DFT results

Calculations on VSbO5 (Amm2) (shear strain of +2.25% between the [001] and [010] directions) with DFT-PBE yield a calculated band gap of 0.50 eV. Calculations on a two-dimensional crystal of Sb3InSe2Te4 (uniaxial strain of +1.5% in the sheet plane, transverse to the shortest primitive vector) with HSE06@PBE yield a calculated band gap of 0.88 eV. Calculations on SnSi3O8 (C2/m) with GW (G0W0 from PBE) yield a calculated band gap of 5.85 eV. Calculations on Cd4S2SeTe (Pm) (at p = 2 GPa) with DFT-PBE yield a calculated band gap of 0.37 eV.